At the optB88-vdW//r2SCAN+rVV10 level, the reaction Si-H* + HfI4 → Si-HfI3* + HI on H-passivated Si(100)-2×1 with each dimer atom bonded to one H (surface cell area 1.18 nm²) (remark: r2SCAN+rVV10 missed its lab check on barriers) shows an E_TS − E_IS, with the adsorbed state as initial state (IS) of 1.69 eV and a transition-state energy relative to the separated reactants of 1.06 eV.

At the PBEsol with a finer k-mesh on r2SCAN+rVV10 geometries level, a tetragonal BaTiO3(001) film (space group P4mm) between two short-circuited RuO2-terminated SrRuO3(001) electrodes (17 cation planes thick, ending in BaO, cubic perovskite SrRuO3 strained to fit the film, abrupt single-domain model, with Ca in place of all the outermost cations at its top interface, at the top electrode) (remark: the same calculation in r2SCAN+rVV10 missed its lab check; sensitive to spin; a band edge may be pinned at the Fermi level; a band edge is near the Fermi level in r2SCAN+rVV10, so carriers may spill into the film; includes any change in the interface's bonding) shows an electron barrier with polarization pointing away from the electrode minus that with it pointing toward the electrode of 0.64 eV.

According to rev-vdW-DF2, W(CH3)3(CH)_ads on tungsten (110) has a net Bader charge of the adsorbate of -1.12 e, a work function change upon adsorption at one adsorbate per 1.14 nm² of -0.60 eV and a highest unscaled harmonic adsorbate frequency ω_max of 3006 cm⁻¹.

At the r2SCAN+rVV10//rev-vdW-DF2 level, SiI3CH3 adsorbed on the Si-terminated TaSi2(10-12) surface (remark: the same calculation in rev-vdW-DF2 missed its lab check) shows an adsorption energy, with more negative values meaning stronger binding of -0.67 eV and a reaction energy of formation from gaseous CH4, SiH4, HI and H2 of -2.70 eV.

According to LAK on r2SCAN geometries, an In atom (bonded to 5 O at 2.06 to 2.25 Å) in InGaZnO4 (amorphous, low density, 5.24 g/cm³) (quenched, defect-free, sample ID 7) (remark: such values missed their lab check, which had only other elements; a learned potential made the glass) has a C_Q(¹¹⁵In) of 182 MHz.

At the ωB97M-V/C-PCM//B3LYP-D4 level, the breaking of the silicon-silicon bond in Si(SiH3)F2-SiH3 (a molecular model of silicon) by the H2F3⁻ ion in water (1 M etchant, 3 more waters treated explicitly, associative channel) (remark: this method missed its lab check; no saddle was found, so a constrained structure stands in for it) shows a Gibbs free energy of the first transition state (Si-F bond formation and H transfer) relative to the separated reactants at 25 °C of 35.0 kJ mol⁻¹ and a Gibbs energy change from the separated reactants to transition state 2 (Si–Si bond scission) at 25 °C of 69.2 kJ mol⁻¹.

At the PBE0-D3(BJ)//ωB97X-D3(BJ) level, the gas-phase dissociative electron attachment e⁻ + SiMe2(SiH3) → SiMe2⁻ + SiH3 (remark: not checked against measurements) shows a 0 K thermochemical limit for the reaction of 1.91 eV.

According to RPBE-D3//r2SCAN+rVV10, PH3 adsorbed on amorphous SiO2 with 4.1 F per nm² (coverage 0.69 per nm², intact) (remark: not checked against measurements; one small patch, and a learned potential made the glass; the surface is metastable, as it has a lower form) has an E_ad (negative values indicate attraction to the surface) of -0.26 eV.

According to rev-vdW-DF2, Hf in place of one W atom 1.2 Å below the Si-terminated tetragonal WSi2(112) surface (remark: this method missed its lab check on pure metals) has a ΔE_sub (Hf from Hf(s), W to W(s)) of -0.26 eV and an E_segr from a like site at 5.1 Å depth to this site (negative if exothermic) of -0.54 eV.

At the rev-vdW-DF2 level, HI_ads on molybdenum (111) shows a d(I_ads–Mo_surf), shortest of 2.96 angstrom and a d_I–H of the adsorbed species of 1.75 angstrom.

At the HSE06 on r2SCAN geometries level, an O atom (bonded to 1 In and 2 Ga; 3.35 Å from the defect) at interstitial H (charge +1; as a hydroxyl; nearest metals Ga at 2.3 Å, Zn at 2.6 Å, Ga at 2.9 Å, In at 3.1 Å and Ga at 3.2 Å) in amorphous multicomponent oxide with In, Ga and Zn cations in a mole ratio of 2:2:1 (remark: such values missed their lab check; a learned potential made the glass; includes a lasting rearrangement of the glass) shows a ¹⁷O quadrupole coupling constant (C_Q) of 6.16 MHz.

According to PBEsol ΔSCF on r2SCAN geometries, a complex of a substitutional N impurity at the O site and a substitutional N impurity at the O site in β-Ga2O3 (C2/m) (charge 0, on the O site with 3 Ga at 1.84 to 1.94 Å, atom: Ga with 3 O at 1.84 to 1.87 Å and 1 N at 1.94 Å, 1.9 Å from the defect) (remark: such values missed their lab check, which had only other elements) has a Ga 2p BE shift referenced to the same crystallographic site in the pristine host of -0.06 eV and a Ga 2p binding energy minus its site-averaged value in the defect-free lattice of 0.01 eV.